{"formula": "M-phase (P21/c) Hf0.5Zr0.5O2 (001) film with 8 layers of metal ions and vacuum on both sides", "case": "Hf and Zr in alternate planes, with 2 × (O replaced by 2 F) on each face per 27 Å² cell", "xc": "r2SCAN+rVV10", "remark": "not checked against measurements", "surface stress along the 5.11 Å cell edge (tensile positive) [N/m]": -0.59, "transverse surface stress (90° to the 5.11 Å cell axis, tensile > 0) [N/m]": -0.60, "absolute in-plane shear surface stress parallel to the 5.11 Å cell edge [N/m]": 1.41}